Calculated properties

ZrRuSi2 [R-3m] was studied in HSE06, where its enthalpy of formation equals -0.81 eV per atom. Cr2Zn [I4/mmm] was studied in PET-OMat-S (machine-learned potential) (remark: not the ground state), where its enthalpy of formation equals 0.15 eV per atom. Within MACE-MPA-0 (machine-learned potential), GeH6K2 [Fm-3m] is found to have an enthalpy of formation of -0.08 eV per atom. Within MS-PBEl, Cu3TiZn4 [P4/mmm] is found to have an enthalpy of formation of -0.11 eV per atom.